Task: estimate the r²SCAN result for cubic YIr$_{4}$In [F$\bar{4}$3m, no. 216].
Answer: calculated bandgap energy 0.00 eV

Task: estimate the r²SCAN result for tetragonal Ac$_{2}$TcO$_{5}$ [I4/m, no. 87].
Answer: E$_{f}$ -3.00 eV atom⁻¹